PBE predicts that Al substituting for Si (site 2 of 4) in SiO2 (C2) (12.5% Al) has a total magnetic moment per cell of 1 μB and a maximum atom-resolved spin moment of 0.170 μB.

MACE-MPA-0+D3(BJ) (machine-learned potential) gives Sr₂HfZrO₆ (I4/m) (remark: without LO-TO splitting) a highest Γ-point phonon frequency of 793 cm-1.

optB88-vdW gives a chlorine-for-selenium substitution (Cl_{Se}) (site 3 of 4) in TiSnSe₄ (P3m1) (1 out of 16) (remark: doubtful) a total magnetic moment per cell of 0.000 μB and a maximum atom-resolved spin moment of 0.002 μB.

optB88-vdW gives the (010) facet of GaAl₂P₃ (Cc) (slab thickness = 11.7 Å) an electron affinity (EA) of 4.34 eV.